First-principles data

CaCoTi2O6 (R3); r2SCAN+U; shear elastic modulus 70 GPa; modulus of elasticity 185 GPa
Cs4CdGa12Sb6P4 (Cm); r2SCAN's bands fitted to HSE06's (with spin-orbit coupling); HSE06 band gap of the underlying bands, including spin–orbit coupling 0.85 eV
(11-22)-oriented Ga2Al4O9 surface (P-3c1); r²SCAN; surface energy γ 1.89 J m⁻²
Co3Ni2 (R-3m); r²SCAN; net magnetic moment μ 1.39 μB/atom; vs measured: Co0.6Ni0.4 (alloy, Fm-3m): saturation moment per atom = 1.33 μB
CuMgPt2O6 (Cmmm); r2SCAN+U; shear elastic modulus 61 GPa; modulus of elasticity 167 GPa
SbAsTe2S (P3m1); HSE06 with spin-orbit coupling; minimum direct gap minus fundamental gap from HSE06 with spin-orbit coupling 0.00 eV; HSE06 energy gap without minus with spin-orbit interaction 0.29 eV
LiZnBS3 (Cc); r²SCAN; maximum thickness-extensional electromechanical coupling k_t² 8.3 %; d33,max 11.3 pC/N; maximum longitudinal piezoelectric stress coefficient 0.58 C m⁻²; maximum effective transverse piezoelectric coefficient e31,f 0.12 C m⁻²; g33,max 142.7 mV m/N; largest ratio of the squared effective piezoelectric coefficient e31,f to the absolute permittivity 0.2 GPa
KAuS (C2/m); r2SCAN+rVV10; net magnetic moment μ 0.00 μB/atom
Bi6TeO12 (P-1); AMSET without the carriers' screening of phonons (r2SCAN's bands fitted to HSE06's, with spin-orbit coupling); polar optical phonon (POP) fraction of intrinsic electron scattering at 900 K 97 %; n-type power factor anisotropy at 900 K (AMSET, best-axis peak over worst-axis value at the same doping) 5.0; peak n-type thermoelectric power factor S²σ at 900 K along the most favorable axis, from AMSET 4.8 μW/(cm K²); electrical conductivity at an electron concentration of 10¹⁹ cm⁻³ and 900 K (AMSET) 3 S/cm; AMSET-calculated mobility at 900 K for an electron concentration of 10¹⁹ cm⁻³ 2 cm²/(V s)
Rb6Ni5O9(O2) (P-1); r2SCAN+U; mass per unit volume 3.68 g cm⁻³; formation energy ΔEcp relative to the most competing phases 51 meV/atom
Ag2MgSnSe4 (I-4), temperature: 300; r²SCAN; max. principal κL (300 K, BTE, r2SCAN) 0.62 W/(m K); isotropic average of the lattice thermal conductivity tensor at 300 K without isotopic disorder (phonon Boltzmann equation, r2SCAN meta-GGA) 0.61 W/(m K); four-phonon contribution to the total scattering rate of heat-carrying phonons at 300 K (r2SCAN) 36 %; phonon mean free path at 50% cumulative lattice thermal conductivity at 300 K (BTE, r2SCAN) 18.4 nm; a-axis lattice thermal conductivity at 300 K (r2SCAN, phonon BTE) 0.62 W/(m K); r2SCAN lattice thermal conductivity κL in the b direction at 300 K from the phonon Boltzmann equation 0.62 W/(m K)
KBaBi (F-43m); r²SCAN; mass per unit volume 4.36 g cm⁻³; formation energy ΔEcp relative to the most competing phases 45 meV/atom; cohesive energy 2.61 eV per atom